DFT results

lithium vanadium niobium oxide (Li3V3NbO8) (C2/m, #12) / PBE+U / net magnetic moment μ: 0.2 μB/atom